[PBEsol] TaMoC2 (P63/mmc): net magnetization = 0.00 μB per atom
[r2SCAN] Ti₂W₂C₃N (P6₃/mmc, #194): net magnetization = 0.00 μB per atom
[r2SCAN+U] Ti₂₃RuO₄₈ (Cm, #8) (remark: the magnetic order is undecided): net magnetization = 0.03 μB per atom
[r2SCAN+U+rVV10] Ni₄MnRe₂As₄TeO₂₆ (P1̄, #2) (remark: the magnetic order is undecided): net magnetization = 0.03 μB per atom
[r2SCAN] K₃Ir₂H₉ (R3̄c, #167): net magnetization = 0.00 μB per atom
[r2SCANh] Ga₂₃Sn₆IrO₄₈ (Cm, #8): net magnetization = 0.00 μB per atom
[r2SCAN+rVV10] Ba₂InSb₂F (P4₂/mcm, #132): net magnetization = 0.00 μB per atom
[HSE06] KMgP (P4/nmm): net magnetization = 0.00 μB per atom
[r2SCAN] ZnIn₂GeN₄ (Pc, #7): net magnetization = 0.00 μB per atom
[HSE06] Bi₁₂Ga₁₁BO₄₈ (Cmmm, #65): net magnetization = 0.00 μB per atom
[r2SCAN+rVV10] AlPH₄Cl₄ (Pnma, #62): net magnetization = 0.00 μB per atom
[PBEsol] Mg₆B₁₄O₂₆(SO₄) (R3, #146): net magnetization = 0.00 μB per atom